{"compound": "Mo4Se7S", "space_group": "R3m", "method": "GFN1-xTB (tight binding)", "remark": "doubtful: it relaxed to a cell whose proportions differ from the given one's by over 8%", "E_mix (ref. MoS₂ and MoSe₂, both R3m) [meV/atom]": -7.755}